When the reaction in water of the HF2⁻ anion with the silicon nitride model compound Si(OH)3-NHSi(NH2)3 to break the Si–N bond (microsolvated by 3 extra waters, 1 mol/L etchant, associative route) is calculated with B3LYP-D4/C-PCM (remark: this method missed its lab check; ωB97M-V's Si-N barriers are far below those from measured etch rates), the G(top) − G(bottom) at 25 °C for the two points that set the ωB97M-V barrier is 73.5 kJ mol⁻¹.
We ran G0W0 from r2SCAN + r2SCAN relaxation energies on Rh replacing Ga in GaP (remark: less sure for a partly filled d or f shell; not converged with the cell's size; not checked against measurements) and found that its (0/+) level relative to the valence band maximum is 0.67 eV and its (−/0) level relative to the valence band maximum is 1.35 eV.
When the reaction O-H* + ZnMe2 → O-ZnMe* + CH4 (first ligand exchange) on α-cristobalite SiO2(101) surface with 4.9 single silanol groups/nm² (computational cell spanning 1.63 nm^2) is calculated with transition-state theory on r2SCAN+rVV10 (remark: this method missed its lab check on barriers), the decadic logarithm of the unimolecular rate constant (s⁻¹) for reaction of the adsorbed complex at 300 °C is 8.2 and the decadic logarithm of the unimolecular rate constant (s⁻¹) for reaction of the adsorbed complex at 400 °C is 8.8.
We ran hybrid DFT (HSE06) on interstitial hydrogen near the interface of SiO2 with Si0.5Ge0.5(001) pseudomorphically strained to Si (in the Si0.5Ge0.5, 8.6 Å from interface 1, relaxed at charge +1 with bonds to 1 Ge + 1 Si and at charge -1 with bonds to 1 Si) (remark: one site in one model; this method missed its lab check) and found that its isotropic Ge-73 hyperfine coupling constant of the atom with the largest spin density, charge state 0 is -68.8 MHz.
When an excess Ta atom in non-crystalline In2O3 (EF − E_VBM = Eg/2) is calculated with HSE06 on r2SCAN geometries (remark: not checked against measurements; a learned potential made the glass; the cell was lower at charge +3 and +4, which isn't counted), the thermodynamically stable charge state is 5 e.
We ran r2SCAN+rVV10 on Sb ad-cluster of 4 atoms on Ag(111) (non-reacted adsorption configuration) (remark: this method missed its lab check) and found that its E(heaped or upright) − E(flat-lying) is 1.67 eV.
We ran DD-PBE0 on HSE06 geometries on Ag replacing Zn neighboring N replacing O in ZnO (q = +1, S = 1/2, approximate Cs symmetry) (remark: this charge is never the stable one; the ground state is unsure) and found that its total net spin on silver atoms is -0.04 electrons, its total net spin on nitrogen atoms is 0.95 electrons, its total net spin on oxygen atoms is 0.27 electrons and its total net spin on zinc atoms is -0.18 electrons.
We ran DD-r2SCAN on Ca replacing Ga neighboring a vacancy on the O sublattice in monoclinic Ga2O3 (Ga site with 4 O neighbours at a mean 1.84 Å and O site with 3 Ga neighbours at a mean 1.91 Å, magnetic moment 2 μ_B at q = +3 and 1 μ_B at q = +2) (remark: from an extrapolated curve; such barriers missed their lab check, and real ones can be far lower) and found that its classical electron capture barrier at charge +3 from the configuration coordinate diagram is 1.34 eV.
We ran hybrid DFT (HSE06) on interstitial N in monoclinic ZrO2 in P21/c (net spin 1 μB at charge +4 and 0 μB at charge +3, in a metastable form at charge +4) (remark: one charge is never the lowest (negative U)) and found that its generalised configuration coordinate offset ΔQ between the +4 and +3 charge states is 2.56 amu^½ Å and its maximum atomic displacement between charge states +4 and +3 is 0.14 Å.
We ran RPBE//rev-vdW-DF2 on the reaction CH3CH2CH3* → CH3CHCH3* + H* on Ni/Si-terminated NiSi(010) (axes b < a < c) (remark: not checked against measurements) and found that its energy of reaction with all species adsorbed separately is -0.14 eV.
When Hg replacing Ge in rutile GeO2 (charge +1, spin 1/2, about D2h symmetry, nucleus: Ge with 6 O at 1.83 to 1.91 Å, 3.5 Å from the atom with the most spin, mean of 4 alike) is calculated with hybrid DFT (HSE06) (remark: the isotropic part lacks core polarization), the ⁷³Ge principal hyperfine coupling constant of smallest magnitude is 4.06 MHz, the germanium-73 hyperfine tensor eigenvalue with the middle absolute value is 5.05 MHz and the largest-magnitude principal value of the ⁷³Ge hyperfine tensor is 5.17 MHz.
We ran LAK on r2SCAN geometries on the metal atom (of those within 4 Å) whose 1s level changes most at an O vacancy (charge +2) in underdense amorphous InGaZnO4 of density 5.24 g/cm³ (remark: such values missed their lab check; a learned potential made the glass; some sites include a lasting rearrangement of the glass) and found that its gallium-71 quadrupolar coupling magnitude C_Q averaged across 8 sites where the atom is gallium is 32.2 MHz, its absolute ⁷¹Ga C_Q (lowest of 8 sites where that metal is Ga) is 6.6 MHz, its ⁷¹Ga QCC magnitude (C_Q), max. of 8 sites where the metal is Ga is 61.9 MHz and its 1σ scatter in the magnitude of C_Q(⁷¹Ga) over 8 sites occupied by Ga is 19.7 MHz.
We ran binary-encounter-Bethe (BEB) theory on G0W0 levels//ωB97X-D3(BJ) on gaseous S(OEt)2 (name: diethoxosulfur) (remark: not checked against measurements) and found that its total cross section for ionization by electron impact at 10 eV is 0.247 Å², its total cross section for ionization by electron impact at 12 eV is 0.760 Å², its total cross section for ionization by electron impact at 15 eV is 2.31 Å², its total cross section for ionization by electron impact at 20 eV is 6.21 Å², its total cross section for ionization by electron impact at 30 eV is 12.2 Å² and its total cross section for ionization by electron impact at 50 eV is 17.4 Å².
We ran LAK on r2SCAN geometries on a Zn atom (bonded to 3 O; 3.02 Å from the defect) at an O vacancy (charge +2; the missing O was bonded to 2 Ga and 1 Zn; nearest metals Zn at 2.6 Å, Zn at 3.0 Å, Ga at 3.1 Å, Ga at 3.2 Å and Ga at 3.6 Å) in a-Ga-Zn-O (cation ratio Ga:Zn = 2:1) (remark: such values missed their lab check; a learned potential made the glass) and found that its C_Q(⁶⁷Zn) is 54.8 MHz.
When Ru-for-Al substitution at the Σ5 (210)[001] symmetric tilt grain boundary in NiAl of CsCl type (area per solute atom of 0.73 nm²) is calculated with DFT (r2SCAN) (remark: not checked against measurements; the host has moments that may be an artifact), the change in Griffith work of interfacial separation per solute atom (Rice-Wang, negative if embrittling), solute kept at the site where cleavage finds it is 1.37 eV, the ΔW_sep (solute at its as-cleaved surface site) is 0.30 J/m2 and the surface segregation energy from a substitutional site in bulk NiAl, solute left at its as-cleaved site (negative if bound) is 0.11 eV.
We ran r2SCAN ΔSCF on an In atom (with a share of the trapped electrons; neighbours O at 2.15, 2.17, 2.26 and 2.60 Å; nearest metal Zn at 2.61 Å; 3.01 Å from the defect) at interstitial H (charge -1; as a hydroxyl; nearest metals Zn at 2.4 Å, Zn at 2.5 Å, In at 2.7 Å, In at 3.0 Å and Zn at 3.1 Å) in amorphous InGaZnO_x (In/Ga/Zn molar ratio 5/1/3) (remark: not checked against measurements; a learned potential made the glass; it may ionize in a larger cell; metals trap two of the electrons, and in HSE06 such forms are almost never as stable as charge +1; without the cell's charged background, about 0.2 eV higher per unit of positive charge) and found that its XPS chemical shift ΔEb of the In 3d level relative to its mean in the defect-free film is -0.92 eV.
When the aqueous cleavage of the Sc-O bond of ScCl2(H2O)-OSc(OH)2(H2O) (a cluster model of Sc2O3) by H2O2 (keeping its O-O bond) (3 further explicit waters, etchant at 1 mol/L, a path on which the metal first binds the new group) is calculated with r2SCAN-D4/SMD//B3LYP-D4 (remark: this method missed its lab check; in ωB97M-V/SMD it lies below a neighboring minimum, so is no barrier from that side; includes the metal's uptake of water; the metal may hold too few waters; forms with a further bridge, which can be much lower, were left out), the G(TS1) − G(separated reactants) for Sc–O formation at 25 °C is -80.0 kJ mol⁻¹ and the ΔG of TS2 vs. separated reactants (H transfer, 25 °C) is -106.9 kJ mol⁻¹.
When a B-on-N antisite neighboring a N-on-B antisite in h-BN in P6_3/mmc (at the measured lattice, charge -1, spin 1/2, about C1 symmetry, nucleus: N with 3 B at 1.43 to 1.47 Å, 2.6 Å from the atom with the most spin) is calculated with r2SCAN on HSE06 geometries (remark: this charge is never the stable one), the ¹⁴N nuclear quadrupole coupling constant is -0.83 MHz and the net spin within the atom's Voronoi cell is -0.002 electrons.
When Fe replacing Ga neighboring Si replacing Ga in GaN (charge +1, spin 5/2, about C1 symmetry, nucleus: Ga with 4 N at 1.94 to 1.96 Å, 3.19 Å from the atom with the most spin) is calculated with PBEsol on HSE06 geometries, the ⁶⁹Ga quadrupolar coupling constant CQ is 5.04 MHz and the net spin within the atom's Voronoi cell is 0.014 electrons.
When an O atom (neighbours Ga at 1.79 Å (which has 4 O), Ga at 1.88 Å (5 O), Ga at 2.21 Å (5 O); 3.57 Å from the defect) at an O vacancy (charge +2; the missing O was bonded to 1 In, 2 Ga and 1 Zn; nearest metals In at 2.4 Å, Ga at 2.5 Å, Zn at 2.7 Å, Ga at 2.8 Å and Zn at 3.2 Å) in amorphous InGaZnO_x (In/Ga/Zn molar ratio 1/4/1) is calculated with HSE06 ΔSCF on r2SCAN geometries (remark: not checked against measurements; a learned potential made the glass; includes a lasting rearrangement of the glass; without the cell's charged background, about 0.2 eV higher per unit of positive charge), the XPS chemical shift ΔEb of the O 1s level relative to its mean in the defect-free film is -0.42 eV.
When Si replacing Hf neighboring Sn replacing Hf in baddeleyite-type HfO2 (charge +1, spin 1/2, about C1 symmetry, nucleus: Sn with 6 O at 1.99 to 2.11 Å, part of the defect, 4.86 Å from the atom with the most spin) is calculated with hybrid DFT (HSE06) (remark: the isotropic part lacks core polarization), the isotropic component of the tin-119 hyperfine tensor is 3.02 MHz and the anisotropic part (A∥ − a)/2 of the ¹¹⁹Sn hyperfine interaction is -0.25 MHz.
When Ta(NtBu)(NEt2)3 adsorbed on Ge(100)-(2×1), with one H on each dimer atom (molecular adsorption, coverage 0.39 nm⁻²) is calculated with RPBE-D3//r2SCAN+rVV10 (remark: not checked against measurements), the adsorption energy (negative if bound) is -0.76 eV.
We ran DFT (r2SCAN) on an O atom (bonded to 1 In, 1 Ga and 1 Zn; to 2 In, 1 Ga and 1 Zn without the defect; 3.31 Å from the defect) at an O vacancy (charge 0; the missing O was bonded to 2 In, 1 Ga and 1 Zn; nearest metals Ga at 2.2 Å, Zn at 2.2 Å, In at 2.3 Å, In at 2.6 Å and In at 3.0 Å) in amorphous In-Ga-Zn oxide (In:Ga:Zn = 2:1:1) (remark: not checked against measurements; a learned potential made the glass; includes a lasting rearrangement of the glass; with the core hole its sign may differ) and found that its initial-state O 1s core-level binding energy shift relative to the O average in the defect-free film is 0.17 eV and its initial-state contribution to the O 1s binding energy shift, referenced to the same atom with no defect present is -0.07 eV.
When an N atom (in a molecule with no bond to the surface; bonded to H, C and N; donating an H bond to O) of intact adsorbed 1,2,4-triazole on hydroxylated α-Al2O3(0001) termination with 15.3 μ-OH/nm² (adsorption density 0.73 nm⁻²) is calculated with r2SCAN on r2SCAN+rVV10 geometries, the ground-state partial charge on N from Bader analysis is -0.93 e, the Bader atomic charge q(N) in the core-hole final state, hole charge counted is -0.96 e and the gain in QTAIM electron population of the adsorbate due to the core hole (exaggerates the charge transfer) is 0.10.
When a C atom (bonded to H and 2 C, and to 2 W of the surface; one of 2 alike) of intact adsorbed aniline on bare W(110) surface (adsorption density 0.88 nm⁻²) is calculated with PBEsol ΔSCF on r2SCAN+rVV10 geometries (remark: not checked against measurements), the core-level C 1s binding-energy shift (relative to C bonded to H and 2 C in gaseous aniline, C-C 1.39 Å, the higher in binding energy of 2 such, after adding the adsorbate-free surface's work function) is -0.53 eV.
When one He atom in amorphous MgAl2O4 is calculated with r2SCAN+rVV10 (remark: not checked against measurements; a learned potential made the glass), the E_sol (most stable site, vs. free gas, < 0 if bound, median of 5 cells) is 0.18 eV and the zero-point-corrected solution energy at the lowest-energy site (gas-phase reference, negative when bound, median over 5 cells) is 0.23 eV.
We ran B3LYP-D4/C-PCM on the second intermediate (Int2) in aqueous F⁻ cleavage of the Si-Ge bond in the Si(GeH3)(OH)2-GeH3 SiGe cluster model (2 further explicit waters, etchant at 1 mol/L, associative path; at this point: with the bond broken and a new group on the center) and found that its Si–Ge distance to the leaving group is 4.127 Å, its Si–F distance to the incoming group is 1.629 Å and its ∠(new bond, bond to LG) is 148 deg.
We ran harmonic transition-state theory on optB88-vdW//rev-vdW-DF2 on the reaction AlH(N(CH3)3)* → Al(N(CH3)3)* + H* on Al/Cu-terminated η2-CuAl(001) (axes b < c < a) (remark: the same calculation in rev-vdW-DF2 missed its lab check on barriers) and found that its log10(k1/s⁻¹), forward step, T = 200 °C is 6.5, its log10(k1/s⁻¹), forward step, T = 300 °C is 7.7, its log10(k1/s⁻¹), forward step, T = 400 °C is 8.6 and its log10 kb (s⁻¹ per site, unit coverages) at 300 °C is 8.3.
When hcp-Ru STGB (10-11)[1-210] with Pd solute (area per solute atom of 0.66 nm²) is calculated with DFT (r2SCAN) (remark: only its sign was checked against measurements), the Rice-Wang change in work of separation per solute atom, solute at its most stable site on either fracture surface (negative if embrittling) is -0.99 eV and the ΔW_sep per unit area with the solute on its preferred fracture surface, at the most stable site is -0.24 J/m2.
We ran ωB97M-V//ωB97X-D3(BJ) on the reactant complex of the gas-phase oxidative addition CuCp + HCl → CuHCpCl (singlet spin state) (remark: not checked against measurements) and found that its H_rel (298 K, separated reactants as zero) is -62.6 kJ mol⁻¹.
We ran DLPNO-CCSD(T)/CBS//B3LYP-D4 plus ωB97M-V/SMD solvation on the aqueous cleavage of the Si-Cl bond of Si(SiH3)3-Cl (a cluster model of silicon after a halogen's etch) by water (1 further explicit water, in pure water, direct path with no adduct) (remark: this method missed its lab check; the change with temperature is unreliable; rough, as its top isn't a saddle; a lower path may exist) and found that its log10 of the reaction rate per bond in 1/s from the Eyring equation for pure water at 80 °C is -2.8 and its log10 of the reaction rate per bond in 1/s from the Eyring equation for pure water at 160 °C is -1.2.
We ran rev-vdW-DF2//r2SCAN+rVV10 on Si(111) (top Si atoms each bonded to one OH) after replacing 2.6 OH/nm² with F (in-plane supercell area: 1.15 nm2) (remark: r2SCAN+rVV10 missed its lab check on level shifts) and found that its vacuum level shift relative to the unmodified surface, referenced to the electrostatic potential deep in the slab is 0.58 eV.